Computed values

Formula & Symmetry & System & Theory & Remark & Result & measured \\
\hline
Co$_2$Zn & P2$_1$/m, no. 11 & - & r2SCAN & - & min(E$_{non}$-FM) − E$_{FM}$ 51 meV per magnetic atom & - \\
double perovskite Sr$_2$InTaO$_6$ & - & hydrogen at an interstitial site & r2SCAN & - & binding energy of an extra hydrogen atom to the host lattice -2.87 eV; relaxation volume Ω$_{rel}$ of an interstitial hydrogen atom 5.9 Å³; change in total cell magnetisation on addition of one hydrogen atom 1 μB & - \\
Cs$_3$NbTe$_4$ & Pnma, no. 62 & - & HSE06 & - & mean atomic volume 49 Å³ per atom & - \\
KZrBi & I4/mmm, no. 139 & - & r2SCAN+rVV10 & - & ρ 5.87 g/cm3; formation energy with respect to competing phases 96 meV per atom; cohesive energy of the solid 3.55 eV/atom; total density of states (TDOS) at E$_F$ 0.44 per eV per atom & - \\
CdIn2Zr2S8 & Imm2 & (013) surface & r2SCAN & - & surface energy σ 0.4 J/m² & - \\
Ba$_3$Ge$_4$Se & I4/mcm, no. 140 & - & r2SCAN & - & computed band-gap energy 0.7 eV & - \\
(101) Ca$_7$Cu$_8$ZnO$_{16}$ surface & P4mm, no. 99 & - & r2SCAN & perhaps lowered by a distortion & surface energy σ 1.0 J/m² & - \\
Mg$_2$Zr$_5$O$_{12}$ & P-1, no. 2 & - & HSE06 & - & computed direct gap E$_g$^dir 5.45 eV; computed E$_g$ (with SOC) 5.36 eV & - \\
RbY$_2$Sc$_2$Hf$_2$B$_{10}$O$_2$ & P-6m2, no. 187 & - & r2SCAN & - & net magnetization 0.0 Bohr magnetons per atom & - \\
BaAl2O4 & P6322 & - & r2SCAN & - & ρ 4.07 g/cm3; formation energy with respect to competing phases -20 meV per atom; cohesive energy of the solid 6.26 eV/atom & BaAl2O4 (P63): density 3.99 g/cm³ \\
Ti$_8$Ir$_4$PtAu$_3$Zn$_2$ & Amm2, no. 38 & - & r2SCAN & - & ρ 12.23 g/cm3; formation energy with respect to competing phases 93 meV per atom; cohesive energy of the solid 5.35 eV/atom; total density of states (TDOS) at E$_F$ 0.57 per eV per atom & - \\
MgIn8 & I4/mmm & - & LDA & - & ρ 7.28 g/cm3; formation energy with respect to competing phases 7 meV per atom; total density of states (TDOS) at E$_F$ 0.34 per eV per atom & - \\
(001) Ge$_4$Se$_3$S surface & P-1, no. 2 & sites: 1 & the study of adsorption in the RPA (on RPBE's orbitals and r2SCAN+rVV10's structures) & - & ΔE$_{ads}$ of CO at the RPA level -0.04 eV & - \\
Y2Mg2Ru & I4/mmm & - & r2SCAN & - & elastic shear modulus 31 GPa; elastic modulus (E) 79 GPa & - \\
BaHf2ZrN4 & R-3m & - & r2SCAN & - & heat of formation -1.7 eV/atom & - \\
ThCu2As2 & P-3m1 & - & r2SCAN & - & net magnetization 0.0 Bohr magnetons per atom & - \\